compound & symmetry & system & functional & DOS near E$_{F}$ (about ±0.2 eV) [states/eV per atom] \\
\hline
VTiCN & R3m & (11-20) surface, 8.8 Å film & LDA & 0.422 \\